{"compound": "wurtzite AlN", "space_group": "P63mc, no. 186", "system": "Ca replacing Al next to Ca replacing Al, charge +1, spin 3/2, about C1 symmetry, nucleus: N with 3 Al at 1.90 to 1.95 Å and 1 Ca at 2.19 Å, 3.46 Å from the atom with the most spin", "method": "HSE06 hybrid DFT", "remark": "the ground state is unsure", "spin-up minus spin-down p occupation in the atom's PAW sphere [electrons]": 0.492}